* PbGeSi (space group P-1): DFT-LDA density of states within about 0.4 eV of the Fermi energy 0.150 states/eV per atom
* 1T-VSe2 (space group P-3m1): r2SCAN+rVV10 density of states within about 0.4 eV of the Fermi energy 0.585 states/eV per atom, spin polarization near E_F 78.73 %, maximum phonon frequency at Γ (simulation cell) 314.0 cm⁻¹, maximum atom-resolved spin moment 1.299 Bohr magnetons
* Ir2PbGe (space group P-6m2): HSE (remark: doubtful) density of states within about 0.4 eV of the Fermi energy 0.344 states/eV per atom
* AlRh2Ni (space group P4/mmm): rVV10 density of states within about 0.4 eV of the Fermi energy 1.065 states/eV per atom
* Ti2Zn5Ir (space group I4/mmm): GGA-PBEsol density of states within about 0.4 eV of the Fermi energy 0.729 states/eV per atom, maximum phonon frequency at Γ (simulation cell) 287.6 cm⁻¹
* Au3Ag (space group Pmm2): r²SCAN density of states within about 0.4 eV of the Fermi energy 0.256 states/eV per atom
* Sr2Ru4Ge2AsP (space group Amm2): SCAN+rVV10 density of states within about 0.4 eV of the Fermi energy 0.427 states/eV per atom
* Li3Co4Ni2Ge3 (space group Imm2): HISS density of states within about 0.4 eV of the Fermi energy 0.152 states/eV per atom, energy of mixing ΔE_mix (reference states: LiCo2Ge and LiNi2Ge, both in space group Fm-3m) -21.86 meV/atom
* Zr2TaN3 (space group C2/m): r2SCAN+rVV10 density of states within about 0.4 eV of the Fermi energy 0.356 states/eV per atom
* Mg6Ga3SiGe2 (space group C2): AM05 density of states within about 0.4 eV of the Fermi energy 0.235 states/eV per atom
* AgCuIn4 (space group P4/mmm): HISS density of states within about 0.4 eV of the Fermi energy 0.297 states/eV per atom
* Zr2ScAl9 (space group P-3m1): MS-B86bl density of states within about 0.4 eV of the Fermi energy 0.365 states/eV per atom, energy of mixing ΔE_mix (reference states: ScAl3 and ZrAl3, both in space group Pm-3m) -0.304 meV/atom